Compound; Symmetry; System; lab value; Functional; Result
TaNi14Ga; No. 123; neutral nickel vacancy (site 1 of 5), 32-atom supercell; -; r2SCAN+rVV10; "density of states within about 0.4 eV of the Fermi energy 0.891 states/eV per atom; DOS spin polarization near E_F -63.95 %; total spin magnetic moment of the cell 12.49 Bohr magnetons; largest atomic spin magnetic moment 0.986 Bohr magnetons"
ZrMo2O8; C2/c; Ta substituting for Zr, 1 in 4; -; EV93; "theoretical largest spacing between adjacent energy levels near the Fermi level 2.714 eV; theoretical HOMO-LUMO energy gap ΔE_HL 0.035 eV"
Pt2NiAl3; No. 115; -; -; OFR2; density of states within about 0.4 eV of the Fermi energy 0.503 states/eV per atom
MoTe2; No. 187; free-standing 2D crystal, 2-layer slab; MoTe2 (P63/mmc): ionisation energy = 4.9 eV ((0001) face, photoemission); r2SCAN+rVV10; valence band maximum below the vacuum level 5.05 eV